Au₂BrCl in I4₁md by GGA-PBE => hole effective mass (harmonic mean over directions) 0.670 mₑ
Sn2ZnS2Se in P3m1 by GGA-PBE => hole effective mass (harmonic mean over directions) 0.885 mₑ